DFT results

crystal & symmetry & system & theory & density of states within about 0.2 eV of the Fermi level [states/eV per atom] \\
\hline
(110)-oriented Hf3SiN surface & Cmcm, orthorhombic & 12.9 Å thick & optB88-vdW & 0.621 \\
(100)-oriented CaCuP2 surface & Cmcm, orthorhombic & 10.2 Å thick & TM & 0.368 \\
TaNbSi & Fmmm & - & HISS+SOC & 0.305 \\
Ca3Ag2Ge4 & C2/m & - & BEEF-vdW & 0.386 \\